First-principles data

With rev-vdW-DF2, we obtain for the reaction HCHO* → CH2* + O* on Hf/N-terminated HfN(100) a breaking C-O bond distance at the TS of 2.14 angstrom, a TS imaginary mode frequency with a frozen slab (absolute value) of 344 cm⁻¹, a net adsorbate charge at the transition state from Bader analysis of -1.44 e and a ZPE difference between transition state and initial state of -0.07 eV.